DFT (r2SCAN) gives Cu4Hg2SiGeS4Se4 (space group P1) (-2.4% biaxial strain in the (010) plane, other dimensions held) (remark: doubtful: two programs disagree under PBEsol) a ΔE vs. the undeformed cell of 14.01 meV atom⁻¹. r²SCAN+rVV10 predicts that ScSb3Se6 (space group R-3m) (-0.5% biaxial strain in the (0001) plane) has a ΔE vs. the undeformed cell of 0.469 meV atom⁻¹ and a ⟨σ∥⟩ (tension positive) of -0.525 GPa. SOGGA predicts that Ba3In2As2P2 (space group Cm, no. 8) (+1.5% biaxial strain in the (001) plane, other dimensions held) has a ΔE vs. the undeformed cell of 3.027 meV atom⁻¹ and a ⟨σ∥⟩ (tension positive) of 1.157 GPa. PET-MAD-S 1.6 (machine-learned potential) predicts that V5MnSi2 (space group P-4m2, no. 115) (-0.75% uniaxial strain along [001]) has a ΔE vs. the undeformed cell of 0.577 meV atom⁻¹ and a σ_uniaxial (tensile > 0) of -2.129 GPa.